Y2MgSn [P4/mmm]; r2SCAN; resistivity times mean free path along worst axis: 28.3 ×10⁻¹⁶ Ω m²